Calculated properties

Within RPBE//rev-vdW-DF2, SiH$_{4}$ adsorbed on Ni/Si-terminated NiSi(111) precovered with 1.9 Me-amd per nm² (1.54 nm² cell, Me-amd: N,N'-dimethylacetamidinate) (remark: the same calculation in rev-vdW-DF2 missed its lab check on clean surfaces; an adsorbed state may be short-lived; the search may have missed a lower arrangement of the layer) is found to have an E$_{ads}$ (negative if bound) of 0.00 eV.
Within r²SCAN+rVV10, MeOH adsorbed on bare 4H-SiC(11-20) (0.93 intact molecules per nm²) (remark: this method missed its lab check; at best metastable, as a reacted form is lower in r2SCAN+rVV10) is found to have an adsorption energy E$_{ads}$ (negative = exothermic) of -1.78 eV.
Within optB88-vdW//rev-vdW-DF2, CH$_{3}$CH$_{2}$I adsorbate on Ru(0001) with a preadsorbed chd density of 1.9 nm⁻² (1.59 nm² cell, chd: 1,3-cyclohexadiene) (remark: the same calculation in rev-vdW-DF2 missed its lab check on clean surfaces) is found to have an E$_{ads}$ (negative if bound) of -1.34 eV.
Within RPBE//rev-vdW-DF2, Al(C$_{2}$H$_{5}$)$_{3}$ adsorbed on the Al-terminated (110) face of Al$_{3}$Ti after preadsorption of 2.9 CH$_{3}$CH(CH$_{3}$)O species per nm² (surface cell area 1.4 nm²) (remark: the same calculation in rev-vdW-DF2 missed its lab check on clean surfaces; an adsorbed state may be short-lived) is found to have an E$_{ads}$ (negative if bound) of 0.92 eV.
Within r²SCAN+rVV10//rev-vdW-DF2, (CH3)2NNH2 coadsorbed with EtCp on Ir(111) (EtCp preadsorbed at 1.9 nm⁻²) (1.61 nm² cell) (remark: the same calculation in rev-vdW-DF2 missed its lab check on clean surfaces) is found to have an E$_{ads}$ (negative if bound) of -1.44 eV.
Within RPBE//rev-vdW-DF2, CH3N(CH3)CH2CH2NCH2 adsorbed on Al-terminated NiAl(100) (remark: the same calculation in rev-vdW-DF2 missed its lab check) is found to have an E$_{ads}$ (negative if bound) of -1.82 eV and a reaction energy to form it from the gases CH$_{4}$, NH$_{3}$ and H$_{2}$ of 5.39 eV.
Within HSE06-D3//r²SCAN+rVV10, acetic acid adsorbed on hydroxylated monoclinic ZrO2(-111), with 2.3 terminal OH, 2.3 bridging OH and 2.3 H2O per nm² (0.75 intact molecules per nm²) (remark: not checked against measurements; at best metastable, as a reacted form is lower in r2SCAN+rVV10) is found to have an adsorption energy E$_{ads}$ (negative = exothermic) of -1.42 eV.
SiMe3(NHSiMe3) adsorbed on Si0.5Ge0.5(100), with OH on each dimer's Si and H on its Ge, on alternate sides of the row (0.82 intact molecules per nm²) was studied in rev-vdW-DF2//r²SCAN+rVV10 (remark: not checked against measurements; one random arrangement of the alloy), where its adsorption energy E$_{ads}$ (negative = exothermic) equals -0.79 eV.